compound	space group	case	theory	density of states within about 0.4 eV of the Fermi energy [states/eV per atom]
Cu$_{4}$Zr$_{3}$Si$_{4}$	#12	tantalum at the zirconium position (12-fold site), substitution level 1/9	DFT (r2SCAN)	0.411
MgRh3Zn2O8	R-3m	-	DFT-PBEsol	0.462
AlZnPdTi	#216	neutral titanium antisite on the palladium site, 32 atoms per supercell	r²SCAN+SOC	0.462
Pd$_{2}$SrP$_{4}$	#139	-	r²SCAN+SOC	0.211